ErMoO₄Cl [C2/m, No. 12] by r2SCAN meta-GGA → energy separation ΔE to the next valence band 0.25 eV
C₁₄H₁₁NO₃ [P2₁, No. 4] by r²SCAN+rVV10 shifted to the HSE06 gap → refractive index at 589 nm at 19° to the c axis 1.75, b-axis refractive index at 589 nm 1.80, real part of the refractive index at 589 nm with the electric field 23° off the a axis 1.87